DFT results

| Compound | Symmetry | experiment | Functional | Bulk elastic modulus [GPa] |
|---|---|---|---|---|
| BaFeSi4O10 | No. 130 | bulk modulus 62 GPa (gillespite I (tetragonal), single crystal, isothermal, static compression) | revPBE | 76 |
| vanadium aluminum carbide MAX phase | No. 194 | bulk modulus 201 GPa (MAX phase) | PET-MAD, Reuss's bound at 300 K, on a structure that the potential relaxed and DFT didn't | 160 |